| compound | symmetry | system | functional | remark | enthalpy difference with respect to the octahedral 1T structure [meV per atom] |
|---|---|---|---|---|---|
| HfSe₂ (hafnium diselenide) | Pa3̄ | under 2 GPa pressure | r2SCAN | doubtful: it includes the strain energy of another functional's geometry | 287.3 |